elementary step NH3* ⟶ NH2* + H* on an Ir(111) surface precovered with hexafluoroacetylacetonate at 1.9 nm⁻², 1.61 nm² cell, hfac: hexafluoroacetylacetonate / r²SCAN+rVV10//rev-vdW-DF2 (remark: not checked against measurements; the layer rearranges into a higher form than its reference, and a lower one may exist) / reaction energy for separately adsorbed reactants and products: 0.32 eV
amorphous phase of As2Se3, reaction Se-Se + HF → Se-F + H-Se of one molecule with one Se-Se bond, at one 2.33 Å bond picked as typical, with the attacked Se bonded to 1 Se and 1 As, and the leaving Se to 1 Se and 1 As at an angle of 103° to the bond / rev-vdW-DF2 on r²SCAN+rVV10 geometries (remark: the same calculation in r2SCAN+rVV10 missed its lab check on reaction energies; a learned potential made the glass) / energy change on reaction, starting from the free gas and the gas-free glass (negative when favoured): 1.33 eV
the reaction MoO2(acac)2* → MoO2(acac)* + acac* on Mo(321), acac: acetylacetonate / optB88-vdW//rev-vdW-DF2 (remark: this method puts whole depositions too far uphill) / reaction energy for separately adsorbed reactants and products: -1.71 eV
reaction (MeCp)* → cyclo[C(CH2)CHCHCHCH]* + H* on Hf/N-terminated HfN(100) / optB88-vdW//rev-vdW-DF2 (remark: not checked against measurements) / reaction energy for separately adsorbed reactants and products: -0.49 eV